Computed values

According to HSE06, an N atom (bonded to 1 H at 1.02 Å and 3 Si at 1.79 to 1.90 Å; 3.5 Å from the defect's centre; 3.2 Å into the amorphous Si3N4 from the interface at the metal face (0001) of Al0.25Ga0.75N) at an N vacancy (charge -1; 3.4 Å into the amorphous Si3N4 from the interface at the metal face (0001) of Al0.25Ga0.75N) in a stack of Si3N4 on the polar faces of Al0.25Ga0.75N (remark: one small model of the interface) has a ground-state IAO charge of N of -0.94 e.